Calculated properties

With ωB97M-V//ωB97X-D3(BJ), we obtain for the gas-phase dissociation SiMe2(OMe)⁻ → SiMe(OMe) + CH3⁻ (remark: not checked against measurements) a dissociation energy at 0 K of 3.05 eV. With r2SCAN meta-GGA, we obtain for Cl substituting for Mo at the coincidence interface of tetragonal MoSi2(110) with bcc Ta(110) (area per solute 1.06 nm², surface cell ratio 3:7, relative rotation 24.7°, residual Ta strain 1.4% / -3.1%) (remark: not checked against measurements; an idealized interface, with no sites tried inside the Ta; a lower, rearranged form isn't counted; the conductor would break within itself first) a free-surface segregation energy from a substitutional site in bulk MoSi2 (negative if bound) (solute on the Ta fracture surface) of -8.47 eV. Calculations on a single Ru adatom at a close-packed step of Ta(110) with transition-state theory on r2SCAN+rVV10 with PBEsol's prefactor (remark: this method missed its lab check on barriers; the slab's magnetism may be an artefact) yield a rate per path of hopping along the step's foot (25 °C) of 1100 s⁻¹, a rate per path of hopping along the step's foot (100 °C) of 80000 s⁻¹, a rate per path of hopping along the step's foot (250 °C) of 1e+07 s⁻¹ and a rate per path of hopping along the step's foot (400 °C) of 1.5e+08 s⁻¹. With r2SCAN meta-GGA, we obtain for the Al vacancy on Al-terminated D513 Cu2Al3(0001) (top atoms rearranged into the most stable geometry found in the bulk-terminated surface cell) (remark: this method missed its lab check on pure metals' adatoms; this form of the face wouldn't be stable in equilibrium) a migration barrier of 0.91 eV and an activation energy of diffusion, formation plus migration (stoichiometric crystal at 300 °C) of 1.93 eV.